Task: estimate the r²SCAN on r²SCAN+rVV10 geometries result for a surface Si atom (bonded to 3 O, and to C of the adsorbate; 1.4 Å below the adsorbate-free surface's top heavy atom) beside reacted AlMe3 (split into C2H6Al (on O) and CH3 (on Si)) on dried a-SiO2 with strained, exposed Si atoms and 1.4 free OH groups per nm² (coverage 0.69 per nm²) (remark: one small patch, and a learned potential made the glass; the surface is metastable, as it has a lower form; other products may be lower).
Answer: Bader charge of Si (ground state) 3.11 e and Bader charge of Si (with the core hole, counting its charge) 2.96 e

Q: What does HSE06 on r²SCAN geometries give for an In atom (neighbours O at 2.10, 2.16, 2.20 and 2.37 Å; nearest metal Zn at 2.94 Å; 1.84 Å from the defect) with the most spin in its sphere at an O vacancy (charge +1; the missing O was bonded to 2 In and 2 Zn; nearest metals In at 1.8 Å, Zn at 2.0 Å, In at 2.6 Å, Zn at 3.0 Å and Zn at 3.0 Å) in a-InZnO (In:Zn = 1:2) (remark: not checked against measurements; a learned potential made the glass; this method's Ga and In couplings were 30 to 70% too small in two measured radicals; the isotropic part lacks core polarization; this form is never the stable one in HSE06)?
A: The isotropic ¹¹⁵In hyperfine coupling is 2956 MHz, the principal ¹¹⁵In hyperfine value (smallest in size) is 2862 MHz, the principal ¹¹⁵In hyperfine value (middle in size) is 2871 MHz and the principal ¹¹⁵In hyperfine value (largest in size) is 3135 MHz.

Task: estimate the r2SCAN meta-GGA result for a Zn atom (bonded to 4 O and 1 H; to 4 O without the defect; 1.73 Å from the defect) at interstitial H (charge -1; as H on metal; nearest metals Zn at 1.6 Å, Zn at 1.7 Å, Zn at 2.9 Å, Ga at 3.2 Å and In at 3.5 Å) in amorphous In-Ga-Zn-O (In:Ga:Zn = 1:1:4) (remark: such values missed their lab check; a learned potential made the glass; usually not the lowest form at this charge; includes a lasting rearrangement of the glass).
Answer: quadrupole coupling C_Q of ⁶⁷Zn 10.8 MHz and field-gradient asymmetry η 0.81

Q: What does rev-vdW-DF2 give for the reaction CHCHCHC* → CCHCHC* + H* on Mo(110)?
A: The C-H distance in the transition state (breaking bond) is 1.52 Å, the magnitude of the transition state's imaginary frequency (rigid slab) is 1037 cm-1, the net Bader charge on the adsorbate in the transition state is -1.88 e and the zero-point correction to the forward barrier is -0.13 eV.

Task: estimate the r²SCAN+rVV10 result for the etch step (*Si)2SiBr2 + HBr(g) → (*Si)SiBr3 + *SiH (HBr breaking the Si-Si back bond; once the site has reacted with 1 HBr) on Si(111), with one Br on each top Si atom (1.15 nm² cell) (remark: includes the strain of a crowded layer; other bonds change too; the saddle covers only a later part of the step).
Answer: Si-Br distance at the transition state (a bond that the reaction forms) 2.84 Å, Si-H distance at the transition state (a bond that the reaction forms) 2.26 Å, Br-H distance at the transition state (a bond that the reaction breaks) 1.49 Å, Si-Si distance at the transition state (a bond that the reaction breaks) 6.22 Å and lower bound on the transition state's imaginary frequency 44 cm-1

Q: What does BEEF-vdW on rescaled rev-vdW-DF2 geometries give for inward hopping of H at the Ir (111) facet (1.7 H atoms/nm², from its most stable site up to 2.15 Å deep to that 2.15 to 4.3 Å deep)?
A: The overall barrier (without zero-point energy) is 0.33 eV.

Q: What does HSE06 + one-dimensional multiphonon theory give for Sc on Ga's site next to a vacancy of N in wurtzite GaN (P63mc) (net spin 0 μB at charge +3 and 1 μB at charge +2, in a metastable form at charge +2) (remark: the pair isn't bound at some charges; one vibration describes it poorly; other routes probably dominate; such values missed their lab check badly, and real capture can be far faster)?
A: The direct multiphonon capture cross-section at 300 K (electron capture at charge +3) is 1.9e-24 cm², the direct multiphonon capture cross-section at 450 K (electron capture at charge +3) is 1e-23 cm², the direct multiphonon capture coefficient at 300 K (electron capture at charge +3) is 5e-17 cm³/s and the activation energy of the capture cross-section near 300 K (electron capture at charge +3) is 0.08 eV.

Task: estimate the HSE06 hybrid DFT result for interstitial F in zinc-blende InSb (F-43m) (with the pure elements as reservoirs) (remark: an unsure finite-size correction; a lower state may be missing; not checked against measurements).
Answer: formation energy with Fermi level in mid gap -2.22 eV, most stable charge with Fermi level in mid gap -1 e, formation energy with Fermi level at valence band top (charge +1) -2.14 eV and formation energy with Fermi level at valence band top (charge -1) -2.04 eV

Q: What does transition-state theory on rev-vdW-DF2//r²SCAN+rVV10 give for the reaction O-H* + Ru(tmm)(CO)3 → O-Ru(CO)3(tmm·H)* (Ru(tmm)(CO)3 = tricarbonyl(trimethylenemethane)ruthenium) at a full inhibitor layer of trimethoxy(propyl)silane (bound by Si(nPr)(OMe)3 + H* → SiC5H13O2* + CH4O; 2.5 per nm²) on amorphous HfO2 with 6.7 OH per nm² (1.19 nm² cell, gas at 10 Pa) (remark: not checked against measurements; from a constrained structure, not a true saddle; one patch of a glass that a learned potential made; with estimated vibrations)?
A: The log10 of the rate constant of the reaction from the adsorbed state in s⁻¹ (250 °C) is -23.7.

Task: estimate the transition-state theory on rev-vdW-DF2//r²SCAN+rVV10 result for the reaction TiCl4 → TiCl3* + Cl* at a full inhibitor layer of acetylacetone (enol) (bound by Hacac → C5H7O2* + ½ H2; 3.4 per nm²) on TiN(100) (clean surface) (1.78 nm² cell, gas at 10 Pa) (remark: not checked against measurements; the adsorbed precursor is ionized, so this holds only at about one per cell; with estimated vibrations).
Answer: log10 of the rate constant of the reaction from the adsorbed state in s⁻¹ (250 °C) -4.2

Q: What does HSE06 on r²SCAN geometries give for a Ga atom (bonded to 4 O; 3.86 Å from the defect) at an O vacancy (charge 0; the missing O was bonded to 1 In, 1 Ga and 1 Zn; nearest metals Zn at 1.5 Å, Ga at 1.7 Å, In at 2.1 Å, Ga at 2.9 Å and Zn at 3.5 Å) in amorphous In-Ga-Zn-O (In:Ga:Zn = 2:1:1) (remark: such values missed their lab check; a learned potential made the glass; the sign means little, as η is near 1)?
A: The quadrupole coupling C_Q of ⁷¹Ga is 19.9 MHz.

Q: What does binary-encounter-Bethe (BEB) theory on Hartree-Fock orbitals with an ωB97M-V threshold give for gaseous CoF(CO)2 (name: dicarbonylfluorocobalt) (remark: not checked against measurements; Hartree-Fock's electronic state may differ from DFT's)?
A: The peak total electron-impact ionization cross section is 8.39 Å² and the electron energy at the peak of the ionization cross section is 114 eV.